{"compound": "In3Ga3PAs5", "space_group": "P1, no. 1", "method": "PBEsol", "energy of mixing from Ga6PAs5 and In6PAs5 in the Cm structure [meV/atom]": 18.94}